formula  system  method  B-F Wiberg bond order (bond to the leaving group)  intrinsic atomic orbital charge on the central B [e]  intrinsic atomic orbital charge on the leaving F [e]
first transition state in the aqueous cleavage of the B-F bond of [B(OH)3-F]⁻ by acid hydrolysis with H3O⁺  3 further explicit waters, etchant at 1 mol/L, dissociative path; at this point: B-F breaks and H transfer  ωB97M-V/SMD//B3LYP-D4  0.29  0.94  -0.58